r2SCAN run on α-quartz SiO2 [No. 154], defect pair of a F interstitial and an Al dopant on a Si site (F_{i}–Al_{Si}), total magnetic moment 1 μB for q = -1 and 0 μB for q = -2 (remark: it has rearranged away from the named sites; the pair isn't bound at some charges; other motions may carry the capture; such barriers missed their lab check, and real ones can be far lower) finished: Marcus barrier height for hole trapping at the defect with charge -2 = 0.22 eV
PBEsol on HSE06 geometries run on monoclinic HfO2 [No. 14], defect pair of a Nb dopant on a Hf site and a C dopant on an O site (Nb_{Hf}–C_{O}), charge +2, spin 1/2, on the O site with 3 Hf at a mean 2.08 Å, about C1 symmetry, nucleus: Hf with 7 O at 2.02 to 2.24 Å, 3.1 Å from the atom with the most spin (remark: hardly checked against measurements for such a metal; the isotropic part lacks core polarization) finished: isotropic component of the ¹⁷⁷Hf hyperfine tensor = 32.2 MHz, dipolar ¹⁷⁷Hf hyperfine coupling constant T (A∥ = a_iso + 2T) = 2.35 MHz